First-principles data

When perovskite NaOsO$_3$ is calculated with AM05, the shear modulus (isotropic average) is 93.6 GPa, the isotropic Young's modulus is 235 GPa, the isotropic Poisson's ratio is 0.253, the second-order elastic constant C$_{11}$ is 280 GPa, the second-order elastic constant C$_{12}$ is 68.0 GPa and the second-order elastic constant C$_{13}$ is 143 GPa.